According to r2SCAN+SOC, the (11-20) facet of ZrNb3CN3 (space group P3m1, No. 156) (4.6 Å film) (remark: doubtful: it includes the strain energy of another functional's geometry) has a surface energy γ of 2.7 J/m^2. According to r2SCAN+rVV10, a neutral Si vacancy (VSi) (next to 2 Ni, 2 Pt and 6 Ti) in Ti3Pt2NiSi3 (space group Imm2, No. 44) (36-atom cell, from the pure elements) has a ΔE_f of 4.8 eV. According to PBEsol+DMFT, CrRh7 (space group Fm-3m) has a largest screened d-shell local moment in the paramagnetic phase of 2.531 μ_B and a largest equal-time local magnetic moment of any d shell of 3.121 μ_B. At the PBEsol level, an Au atom occupying a Zn lattice site (AuZn) in Cd2ZnS2Se (space group Cm, No. 8) (1 in 5) (remark: doubtful: it relaxed to a cell whose proportions differ from the given one's by over 8%) shows a total magnetic moment per cell of 0.250 μ_B and a largest local magnetic moment (spin contribution) of 0.065 μ_B. At the MACE-MPA-0 (machine-learned potential) level, the (10-10) facet of CaHgSn (space group P6_3mc, No. 186) (8.3 Å film) shows a surface energy γ of 0.8 J/m^2. According to LDA, an Al atom occupying a S lattice site (AlS) (3-fold site) in Sb2AsS2 (space group C2/m, No. 12) (12.5% Al) has a density of states within about 0.4 eV of the Fermi energy of 0.241 states/eV per atom. At the r2SCAN level, the (010) surface of Sr2ZnNBi (space group P21/m) (8.4 Å film) shows a calculated electronic band gap of 0.9 eV. According to PET-OMAD-S (machine-learned potential), Zn2C2P3N (space group Cc, No. 9) has a ΔH_f of 0.4 eV atom⁻¹. According to r2SCAN, an Al atom occupying a Li lattice site (AlLi) in LiNi2P2 (space group I4/mmm, No. 139) (1 in 5) has a density of states within about 0.4 eV of the Fermi energy of 0.453 states/eV per atom. At the r2SCAN level, the (100) surface of ThAu2Si2 (space group I4/mmm) (6.5 Å film) shows a work function Φ of 4.4 eV. At the PBEsol level, a Hg atom occupying an Au lattice site (HgAu) in Au3Ag3Al2 (space group P-62m, No. 189) (1 in 9) shows a density of states within about 0.4 eV of the Fermi energy of 0.225 states/eV per atom. According to r2SCAN, the (1 1 0) facet of high-pressure orthorhombic FeP4 (8.9 Å film) has an IP of 5.5 eV.